Crystal; System; Method; Shortest bond from adsorbate N to surface Ru [Å]; Longest C-C bond length within the adsorbate [Å]; C-N bond length within the adsorbate [Å]
(CH3)3CNH2 on Ru(0001) precovered with 1.3 ethylbenzene molecules per nm²; 1.59 nm² cell, PhEt: ethylbenzene; rev-vdW-DF2; 2.25; 1.54; 1.50